We ran PBEsol on the FeIr₅In₄ (101) surface in No. 123 (11.9 Å film) and found that its work function is 4.42 eV. When the ordered Ga₀.₄Al₀.₆N (001) surface in No. 12 (9.2 Å film) is calculated with PET-OMat-S (machine-learned potential), the surface energy is 1.81 J/m². We ran r²SCAN+SOC on Sc₆Sn₂Si in No. 189 and found that its density of states within about 0.2 eV of the Fermi level is 1.155 states/eV per atom. When an isolated sheet of Sn₃S₄Se₂ is calculated with PBEsol+D3(BJ), the electron affinity is 5.22 eV.